DFT results

Ti$_2$PdSi$_2$ in P4/mbm was studied in r2SCAN, where its Pd quadrupolar coupling constant C$_Q$ (absolute value) equals 72.5 MHz, its maximum palladium nuclear quadrupole resonance (NQR) frequency equals 21.7 MHz, its electric field gradient (EFG) V$_{zz}$ at silicon nuclei equals -1.92 ×10²¹ V/m² and its Si-site field-gradient asymmetry parameter equals 0.54.
Within r2SCAN, Sc$_2$CrAgC in P4/mmm is found to have a Sc 3d PDOS per atom integrated over occupied states of 1.8, a centre of gravity of the occupied Sc 3d states with respect to the Fermi energy of -1.97 eV, a Cr 3d PDOS per atom integrated over occupied states of 4.9, a centre of gravity of the occupied Cr 3d states with respect to the Fermi energy of -2.11 eV, an Ag 4d PDOS per atom integrated over occupied states of 9.7 and a centre of gravity of the occupied Ag 4d states with respect to the Fermi energy of -4.92 eV.
C$_{12}$H$_{12}$N$_2$S$_2$ in P2$_1$/c was studied in r²SCAN+rVV10 shifted to the HSE06 gap, where its principal index of refraction at λ = 589 nm with vibration direction 33° from c equals 1.76, its n (E ∥ b, λ = 589 nm) equals 1.91 and its refractive index for 589 nm light polarised at an angle of 10° to the a-axis equals 2.24.
Within r2SCAN, Hf2Ir5Ge in Pbam is found to have an optical absorption per unit volume of a small spherical particle in water between 400 and 700 nm of 7.6 μm²/μm³ and an optical absorption per unit volume of a small spherical particle in water between 700 and 1350 nm of 3.0 μm²/μm³.
Within r2SCAN, Ag4Te2S in C2/m is found to have an unscreened free-carrier plasma energy ħω_p of 1.88 eV, a minimum unscreened plasma energy over polarizations of 1.14 eV, a ħω of the lowest plasmon of 12.06 eV, an α$_s$ (opaque sample) of 63 %, a visible transmittance T$_{vis}$ at a film thickness of 10 nm of 42 % and a spectral width of the hyperbolic regime of 0.00 eV.
MnGa$_2$AlS$_6$ in C2/c was studied in r2SCAN, where its B/G ratio equals 2.04, its longitudinal wave velocity equals 6.09 km/s, its transverse sound velocity equals 3.32 km/s, its average sound speed v$_{avg}$ equals 3.70 km/s, its characteristic Debye temperature Θ equals 412 K and its minimum lattice thermal conductivity equals 0.99 W/(m·K).
Ba$_2$MgAu$_4$Al$_3$ in P$\bar{4}$m2 was studied in r2SCAN, where its density of states at the Fermi level with spin-orbit coupling equals 0.67 per eV per atom.
Within r2SCAN, Zr4RhCu in I422 is found to have a distance between the nearest rhodium and copper atoms of 2.66 angstrom and a distance between the nearest zirconium and rhodium atoms of 2.81 angstrom.
K$_3$Na$_3$SrI$_8$ in R$\bar{3}$m was studied in r²SCAN+rVV10, where its V/N equals 40 Å³/atom.
Zr$_2$NbRu$_3$ in Cmmm was studied in r2SCAN, where its unscreened free-carrier plasma energy ħω_p equals 4.67 eV, its minimum unscreened plasma energy over polarizations equals 3.86 eV, its ħω of the lowest plasmon equals 11.59 eV, its α$_s$ (opaque sample) equals 42 %, its visible transmittance T$_{vis}$ at a film thickness of 10 nm equals 17 % and its spectral width of the hyperbolic regime equals 0.00 eV.
Within r²SCAN shifted to the HSE06 gap, spinel magnesium indium sulfide is found to have a direct optical absorption coefficient α at λ = 589 nm of 0.00 per μm and a maximum theoretical PV efficiency for a 0.5-micrometer-thick absorber (direct absorption only) of 2.0 %.
Within r²SCAN+rVV10, CaSn2Sb2 in Cmcm is found to have a CIELAB lightness L* of 87, a CIELAB a* of 0.00, a yellowness (b*) of 4 and a chroma in the CIE L*a*b* colour space of 4.
Within r²SCAN+U+rVV10, C2H10F4MoN2O2 in P-1 is found to have a C 2p PDOS per atom integrated over occupied states of 2.9, an occupied C 2p band center relative to the valence band maximum of -3.99 eV, an O 2p PDOS per atom integrated over occupied states of 4.6, an occupied O 2p band center relative to the valence band maximum of -1.39 eV, a F 2p PDOS per atom integrated over occupied states of 5.6 and an occupied F 2p band center relative to the valence band maximum of -2.35 eV.
Within r²SCAN+U+rVV10, K3Tl3MnBr8 in R-3m is found to have a V/N of 37 Å³/atom.
MgZn2BeO4 in I-42m was studied in HSE06, where its theoretical bandgap equals 4.0 eV.
La$_3$Rh$_2$In$_3$Ge in P$\bar{6}$2m was studied in r2SCAN, where its V/N equals 24 Å³/atom.
Within r2SCAN, SrCaAg$_6$ in Pmm2 is found to have a bulk modulus B$_0$ of 40 GPa.
Ba2LaGaS5 in Cmc21 was studied in r²SCAN+rVV10, where its B/G ratio equals 1.99, its longitudinal wave velocity equals 4.12 km/s, its transverse sound velocity equals 2.26 km/s, its average sound speed v$_{avg}$ equals 2.52 km/s, its characteristic Debye temperature Θ equals 249 K and its minimum lattice thermal conductivity equals 0.53 W/(m·K).
Within r2SCAN, CaNi$_4$Sn in F$\bar{4}$3m is found to have an interband part of Im ε(ω) at a photon energy of 3 eV of 10 and an interband part of Im ε(ω) at a photon energy of 5 eV of 7.2.
Fe$_7$P$_4$ in P$\bar{6}$m2 was studied in r2SCAN, where its magnetic moment per atom equals 0.0 μB/atom.
Within r²SCAN+U+rVV10, In$_2$VCl$_2$F$_2$ in C2/m is found to have a mean Bader charge on indium atoms of 0.85 e, a mean Bader charge on vanadium atoms of 1.50 e, a mean Bader charge on chlorine atoms of -0.77 e and a mean Bader charge on fluorine atoms of -0.83 e.
Ge$_2$BrCl$_3$ in C2/m was studied in r²SCAN+rVV10 shifted to the HSE06 gap, where its refractive index for 589 nm light polarised at an angle of 14° to the a-axis equals 2.04, its principal index of refraction at λ = 589 nm with vibration direction 46° from c equals 2.24 and its n (E ∥ b, λ = 589 nm) equals 2.28.
Sc$_3$IrIn$_2$Al$_3$ in P$\bar{6}$2m was studied in r2SCAN, where its mean Bader charge on scandium atoms equals 1.53 e, its mean Bader charge on iridium atoms equals -4.27 e, its mean Bader charge on indium atoms equals -2.05 e and its mean Bader charge on aluminum atoms equals 1.26 e.
K$_4$AmP$_2$S$_8$ in Ibam was studied in r²SCAN+rVV10, where its electric field gradient (EFG) V$_{zz}$ at phosphorus nuclei equals 1.30 ×10²¹ V/m² and its P-site field-gradient asymmetry parameter equals 0.40.